First-principles data

1. CsPbAsCl₆ (P312): HSE06 calculated band gap Eg 4.06 eV
2. MoGaGe (P3212): r²SCAN average Bader volume per Mo atom 15.7 Å^3, average Bader volume per Ga atom 13.4 Å^3, average Bader volume per Ge atom 15.9 Å^3